First-principles data

According to r2SCAN-D4//ωB97X-D3(BJ), the ionizing collision of an electron with a free AsOI2 molecule producing AsI2 + O⁺ + 2e (remark: not checked against measurements) has a thermodynamic threshold energy at 0 K of 17.35 eV. At the B2GP-PLYP-D3(BJ)//ωB97X-D3(BJ) level, the gas-phase ion-pair formation e⁻ + GeMe2Br → GeMe2⁺ + Br⁻ + e⁻ (remark: not checked against measurements) shows a thermodynamic threshold energy at 0 K of 7.17 eV.